First-principles data

Compound, Space group, Case, Theory, Remark, Result
AlCu3Ni4(100), I4/mmm, 9.0 Å thick film, N12, doubtful: it includes the strain energy of another functional's geometry, surface energy 2.0 J m⁻²
Ti3GeC(110), Cmcm, 9.1 Å thick film, DFT-r2SCAN, -, D(E) averaged from about 0.2 eV below to about 0.2 eV above E_F 0.734 states/eV per atom
In2Ti4C, I4_1/amd, "Mo_Ti center (13-fold site), 1 out of 16", DFT (LDA), -, D(E) averaged from about 0.4 eV below to about 0.4 eV above E_F 0.767 states/eV per atom
scheelite-type BiLiF4(101), -, 4.8 Å thick film, DFT-r2SCAN, -, electron affinity χ 1.7 eV
BaPt2Zn2, I4/mmm, "(100) surface, 8.6 Å film", DFT-PBEsol, -, surface energy 1.0 J m⁻²
Pd4ScLa2Sb3, C222, "Sr_La center, 1 out of 6", DFT-r2SCAN, -, substitution energy E_sub 0.6 eV
TiVMo6, P4/mmm, -, DFT-PBEsol, -, D(E) averaged from about 0.4 eV below to about 0.4 eV above E_F 0.639 states/eV per atom
Cu4Sc3Y, P4/mmm, "Ti_Sc center (site 1 of 3), 1 out of 12", DFT-PBEsol, -, substitution energy E_sub 0.6 eV
AuAgCs2Te2(11-20), P-6m2, 9.5 Å thick film, DFT-HSE06, -, theoretical lowest direct bandgap 2.558 eV
AgCdAlTe3, Cm, "(010) surface, 11.1 Å film", DFT-PBEsol, -, surface energy 0.3 J m⁻²
Zr4Zn2In5, P2/m, "neutral Zn interstitial, 33-atom cell, from the pure elements", optPBE-vdW, doubtful: it includes the strain energy of another functional's geometry, formation energy 1.1 eV
Sn3Ni3Au(010), Cm, 10.0 Å thick film, r2SCAN+rVV10, -, work function φ 4.7 eV
SbGaTe3, P2_1/m, -, HSE06+D3, -, volume per atom 34 Å^3/atom
Ga3IrY2(10-10), P6_3/mmc, 4.7 Å thick film, DFT-HSE06, -, work function φ 3.0 eV
Ni4PtPd3Fe4Co4, C2/m, -, DFT-HSE06, -, magnetization M 1.6 μB/atom
AlMn5Nb4(110), P4/mmm, 8.6 Å thick film, DFT-r2SCAN, -, magnetization M 0.6 μB/atom
Sn6Cu4AuCo, P-3m1, -, MACE-MPA-0 (machine-learned potential), -, ΔE_f 0.0 eV per atom
NiPd2Sb6(11-20), P-31m, 13.2 Å thick film, DFT-r2SCAN, -, D(E) averaged from about 0.2 eV below to about 0.2 eV above E_F 0.389 states/eV per atom
MoTiHfSi6, P2, "Mo_Hf^{0} center, 36 atoms per supercell", DFT-HSE06, -, D(E) averaged from about 0.4 eV below to about 0.4 eV above E_F 0.228 states/eV per atom
Cs2Rh2NiS4, Fmmm, "(110) surface, 5.1 Å film", DFT-r2SCAN, doubtful, surface energy 0.7 J m⁻²
MoTa3N4, P2/m, -, MS-PBEl, -, D(E) averaged from about 0.4 eV below to about 0.4 eV above E_F 0.339 states/eV per atom
Na2MgAlF7, Imma, "O substituting for F (next to 1 Al), 1 in 28", DFT-PBEsol, -, cell spin magnetic moment 1 μB; highest spin magnetic moment among all atomic sites 0.785 μB
CuTa2O6, P-1, -, DFT-HSE06, -, highest spin magnetic moment among all atomic sites 0.756 μB
In5Hf4Sc, P4/mmm, "Hf_Sc^{0} center, 40-atom cell, chemical potentials of the pure elements", DFT-PBEsol, -, formation energy 0.7 eV
CdSrCs2As2, P-4m2, "Ar_i^{0} center, 48 atoms per supercell", PBE0, -, theoretical widest DOS gap near the Fermi level E_F 1.932 eV; theoretical energy gap between occupied and unoccupied states 1.932 eV
Sn3GeS4Se4, P2/m, "Te_S center (next to 3 Sn), 1 out of 8", HSE06+D3(BJ), -, theoretical widest DOS gap near the Fermi level E_F 0.870 eV; theoretical energy gap between occupied and unoccupied states 0.870 eV
NbTa3SeS11, Pm, -, r2SCAN+D3(BJ), -, D(E) averaged from about 0.4 eV below to about 0.4 eV above E_F 0.208 states/eV per atom; ΔE_mix vs. Pm Ta4SeS11 and Pm Nb4SeS11 -0.191 meV per atom
Cr2WV, P4/mmm, "Nb_W center, 1 out of 8", OFR2, doubtful: it includes the strain energy of another functional's geometry, substitution energy E_sub 0.3 eV
Y2Se3, R-3c, "(10-11) surface, 11.7 Å film", DFT-HSE06, -, ionisation energy 6.1 eV
AuPd5(010), C2/m, 16.6 Å thick film, mBEEF, -, work function φ 4.8 eV
TaHfSe, P4/nmm, "two-dimensional crystal, 3-layer", DFT (LDA), -, D(E) averaged from about 0.2 eV below to about 0.2 eV above E_F 0.608 states/eV per atom
MnRh, Pm-3m, -, PBEsol+DMFT, -, largest persistent d-electron local moment in the paramagnet 3.726 μB; largest instantaneous d-shell magnetic moment 3.867 μB